At the r2SCAN+rVV10 level, zinc blende ZnO doped with 33.3% Cd on the cation sites (stress-free, one quasi-random Zn32Cd16O48 cell) shows an effective coordination number of Zn of 4.0, an average bond distance of Zn to its bonded neighbors of 1.972 Å, an effective coordination number of Cd of 4.0, an average bond distance of Cd to its bonded neighbors of 2.178 Å, an effective coordination number of O of 3.8 and an average bond distance of O to its bonded neighbors of 2.018 Å.

At the DD-PBE0 on HSE06 geometries level, interstitial H next to interstitial O in monoclinic ZrO2 (P21/c) (charge 0, spin 1/2, about C1 symmetry, nucleus: Zr with 8 O at 2.06 to 2.31 Å, 2.2 Å from the atom with the most spin) (remark: this charge is never the stable one; the isotropic part lacks core polarization) shows a ⁹¹Zr dipolar hyperfine term T (A∥ = a_iso + 2T) of 0.75 MHz.

According to transition-state theory on rev-vdW-DF2//r2SCAN+rVV10, the reaction [C6H6N]* + HfCl4 → Cl* + [C6H6N]HfCl3 at a full inhibitor layer of aniline (bound by aniline + OH* → C6H6N* + H2O; 4.3 per nm²) on OH-terminated amorphous InGaZnO₄ (6.9 OH nm⁻²) (1.16 nm² cell, gas at 10 Pa) (remark: not checked against measurements; one patch of a glass that a learned potential made; the slab has a lower form; with estimated vibrations) has a log10(net TOF / s⁻¹) at 150 °C, without competing reactions of -10.9, a log10(net TOF / s⁻¹) at 250 °C, without competing reactions of -9.0 and a log10(net TOF / s⁻¹) at 350 °C, without competing reactions of -7.7.

At the RPBE level, the asymmetric 53° grain boundary (12 -10 -2 3)/(-4 -6 10 13) in hcp Ru with interstitial O (site ranked 100 of 161 from the most stable by a learned potential, 0.77 solute atoms per nm²) (remark: not checked against measurements) shows a segregation energy vs. lowest-energy bulk site in Ru (E_seg < 0: bound) of -0.71 eV.